{"formula": "CoTi2O2(PO4)2", "sg": "P21/c", "case": "(10-1) surface, ending in O over O, O, half a plane of P, O, O and Ti", "xc": "r2SCAN+U", "offset of occupied surface levels above the VB edge [eV]": 0.62, "bulk CBM minus lowest unoccupied surface-state energy [eV]": 0.18, "mean of the two principal surface stresses (tension positive) [N/m]": 0.8}
{"formula": "ZnSc2S4", "sg": "Fd-3m", "case": "(110) surface, ending in half a plane of ScS2 over ZnScS2", "xc": "DFT (r2SCAN)", "offset of occupied surface levels above the VB edge [eV]": 0.21, "mean of the two principal surface stresses (tension positive) [N/m]": -0.2}
{"formula": "CuLaBaO3", "sg": "Cmcm, no. 63", "case": "(010)-oriented surface, Ba termination above CuO2", "xc": "DFT (r2SCAN)", "offset of occupied surface levels above the VB edge [eV]": 0.21, "mean of the two principal surface stresses (tension positive) [N/m]": 0.4}
{"formula": "CuSeO4·5H2O", "sg": "P-1, no. 2", "case": "(001)-oriented surface, a half layer of Cu termination above O", "xc": "r2SCAN+rVV10", "offset of occupied surface levels above the VB edge [eV]": 0.21, "bulk CBM minus lowest unoccupied surface-state energy [eV]": 0.79, "mean of the two principal surface stresses (tension positive) [N/m]": 0.1}
{"formula": "BaSi2O5", "sg": "Pnma, no. 62", "case": "(100)-oriented surface, Ba termination above 2 O", "xc": "DFT (r2SCAN)", "offset of occupied surface levels above the VB edge [eV]": 0.20, "mean of the two principal surface stresses (tension positive) [N/m]": -0.1}
{"formula": "YPS", "sg": "Pnma", "case": "(101) surface, ending in Y over Y and S", "xc": "DFT (r2SCAN)", "offset of occupied surface levels above the VB edge [eV]": 0.16, "mean of the two principal surface stresses (tension positive) [N/m]": 0.9}
{"formula": "CaFe2Sb2P6O24", "sg": "R-3, no. 148", "case": "(0001)-oriented surface, Fe termination above 3 O", "xc": "r2SCAN+U", "offset of occupied surface levels above the VB edge [eV]": 0.20, "bulk CBM minus lowest unoccupied surface-state energy [eV]": 0.82, "mean of the two principal surface stresses (tension positive) [N/m]": -1.0}
{"formula": "Ti3Ni4Sb4", "sg": "I-42m", "case": "(101) surface, ending in half a plane of Sb over Ni", "xc": "DFT (r2SCAN)", "offset of occupied surface levels above the VB edge [eV]": 0.29, "bulk CBM minus lowest unoccupied surface-state energy [eV]": 0.23, "mean of the two principal surface stresses (tension positive) [N/m]": 1.4}